{"compound": "a Ge dangling bond (backed by two Ge and one O) with added O near the interface of GeO2 on Ge(001)", "system": "0.8 Å into the Ge from interface 1", "method": "HISS", "remark": "one site in one model; a metastable level in HSE06; a lower structure may be missing; the passivant also bonds to other atoms; includes a wider rearrangement of the stack; the same calculation in HSE06 missed its lab check", "(+1/0) charge transition level above the Ge VBM [eV]": 0.38}